Simulation summary

With r2SCAN meta-GGA, we obtain for a 2D form of CrCo₃S₄Br₄ (remark: doubtful: it includes the strain energy of another functional's geometry) a mixing energy relative to isostructural CrSBr and CoSBr sheets of 25.50 meV/atom.
With DFT (PBEsol), we obtain for a 2D form of CrCoS₂Br₂ (remark: doubtful: it includes the strain energy of another functional's geometry) a mixing energy relative to isostructural CrSBr and CoSBr sheets of 37.37 meV/atom.